We ran r2SCAN+rVV10 on Co2 Si2 Th1 (space group I4/mmm) and found that its hyperbolic bandwidth is 0.00 eV, its chroma in the L*a*b* color space is 2, its L* is 70, its red–green coordinate a* is -1, its yellowness (b*) is -1 and its plasma energy (minimum over polarisation directions) is 3.82 eV.
We ran DFT (r2SCAN) on Ir1 P1 Rh1 (space group F-43m) and found that its V/N is 14 Å³ per atom.
We ran r2SCAN+rVV10 on Rb1 Se1 Tl1 (space group P21/m) and found that its magnetic moment per atom is 0.0 μB per atom.
We ran r2SCAN, of the electrons alone, at long wavelengths on Mn2 Mo1 P12 (space group C2/c) and found that its real part of the refractive index is 4.429 and its Δn is 0.107.
When K1 Na1 O4 S1 (space group P3) is calculated with DFT (r2SCAN), the total (electronic + ionic) dielectric constant is 7.
Experimentally, Ba(N3)2 (P21/m) has a static permittivity of 7.7. When Ba(N3)2 (space group R-3m) is calculated with hybrid DFT (HSE06), the total (electronic + ionic) dielectric constant is 9.
When Cu4 Pd1 Y1 (space group F-43m) is calculated with DFT (r2SCAN), the magnetic moment per atom is 0.0 μB per atom.
We ran hybrid DFT (HSE06) on CsB(OH)4·2H2O (space group Cc) and found that its theoretical minimum direct band gap is 7.00 eV.
We ran DFT (r2SCAN) on β-NbON and found that its theoretical density is 6.35 g/cc, its E_hull (compound itself excluded from the hull) is -68 meV per atom and its cohesive energy of the solid is 6.68 eV per atom.
We ran DFT (r2SCAN) on C3 Sc1 Ta2 (space group P-3m1) and found that its theoretical E_gap is 0.0 eV.
We ran G0W0 with spin-orbit coupling on Ag1 Sc1 Se2 (space group R-3m) and found that its theoretical E_gap is 2.1 eV.
When F3 Li1 Mg1 (space group Pna21) is calculated with DFT (r2SCAN), the magnetic moment per atom is 0.0 μB per atom.
We ran DFT (r2SCAN) on Cu1 H3 Mg3 Ni2 (space group P-3m1) and found that its theoretical E_gap is 0.0 eV.
When Os1 Sc1 Tc1 W1 (space group F-43m) is calculated with DFT (r2SCAN), the theoretical density is 13.80 g/cc, the cohesive energy of the solid is 6.93 eV per atom and the DOS at the Fermi level is 0.181 per eV per atom.
When SrLa2O4 (space group R-3m) (temperature: 300) is calculated with Boltzmann equation in PET-MAD, on a structure that the potential relaxed and DFT didn't, the average lattice thermal conductivity at 300 K from the Boltzmann transport equation with a machine-learned potential is 3.93 W/mK, the maximum directional lattice thermal conductivity κ_lat at T = 300 K (BTE with MLIP force constants) is 4.41 W/mK, the lattice thermal conductivity along the least conductive direction at 300 K (BTE, machine-learned potential) is 2.97 W/mK, the ratio of κL along the most conductive direction to that along the least conductive at 300 K (Boltzmann transport, ML interatomic potential) is 1.49, the average isotopically pure lattice thermal conductivity at 300 K (BTE, machine-learning potential) is 3.93 W/mK and the phonon ⟨Γ/ω⟩ at 300 K (MLIP, BTE) is 3.6 %.
When RbNaSiO3 (space group P21) is calculated with DFT (r2SCAN), the ε_inf is 2.53, the min ω_opt(Γ) is 40 cm-1, the ω_max(Γ) with LO–TO splitting is 1095 cm-1 and the average frequency ω_avg of the polar lattice vibrations is 94 cm-1.